| formula | space group | system | method | remark | result |
|---|---|---|---|---|---|
| tetraaluminium tricarbide | #12 | neutral vacant aluminum site (Va(Al)) (site 2 of 2), (112̄0) biaxial strain ε = +1.2%, 28-atom cell, Al-rich limit | PBEsol | doubtful: it includes the strain energy of another functional's geometry | formation enthalpy 4.8 eV |
| InAl | #123 | - | PET-MAD-S 1.6 (machine-learned potential) | - | mixing energy relative to In and Al in the I4/mmm structure 190.7 meV/atom |
| Ni₄Mn(110) | #139 | t_film = 6.9 Å | PBEsol | doubtful | electronic density of states near the Fermi level (within about 0.2 eV) 2.010 states/eV per atom |
| CdMg₃Li₄ | #166 | - | PET-MAD-S 1.6 (machine-learned potential) | - | formation energy -0.1 eV atom⁻¹ |
| CdHgCs₄Te₂ | #166 | neutral vacant tellurium site (Va(Te)), biaxial ε∥ = -2% in (0001) ({111} in cubic indices), 32 atoms/cell, μi from the pure elements | PET-OMat-S+D3(BJ) (machine-learned potential) | - | formation enthalpy 3.1 eV |
| alpha-elemental iron(001) | - | t_film = 17.0 Å | PBEsol | - | electronic density of states near the Fermi level (within about 0.2 eV) 1.127 states/eV per atom; spin polarization around the Fermi energy 7.16 %; largest atomic spin magnetic moment 2.839 μ_B |
| GaAl₅N₆(101̄0) | #157 | t_film = 14.1 Å | PBEsol | - | ionization energy 5.9 eV |
| AlScN₂ | #12 | - | r2SCAN | - | mean bond length at the Al site for 6-fold coordination 2.126 angstrom |
| FePt2Ni | P4/mmm | - | r2SCAN | not the ground state | electronic density of states near the Fermi level (within about 0.4 eV) 0.585 states/eV per atom; spin polarization around the Fermi energy -50.68 %; largest atomic spin magnetic moment 3.406 μ_B |
| MoWTe₄ | #31 | - | LDA | doubtful: it includes the strain energy of another functional's geometry | formation energy -0.2 eV atom⁻¹ |
| NiFe₂ | - | thin film exposing the (101̄0) face, approximately 10 Å thick, {211} in cubic notation, with aluminum replacing the outermost iron | PBE | - | work function Φ 4.2 eV |
| GaScN₂ | #166 | tin replacing gallium (Sn(Ga)), 1/7 substitution | PBE | - | ΔE_sub 1.8 eV |
| L12 Cu₃Pt(111) | - | t_film = 8.6 Å | PBE | - | specific surface energy 1.4 J/m2 |
| GeSi₅P₈ | #6 | - | PBE | - | electronic density of states near the Fermi level (within about 0.4 eV) 0.133 states/eV per atom |
| Ni₂KSe₂ | #139 | neutral vacant potassium site (Va(K)), cell size N_atoms = 25 | AM05 | - | electronic density of states near the Fermi level (within about 0.4 eV) 1.134 states/eV per atom |
| Ga₅CoY | #123 | manganese replacing cobalt (Mn(Co)), 1/4 substitution | MACE-MPA-0 (machine-learned potential) | - | ΔE_sub 0.8 eV |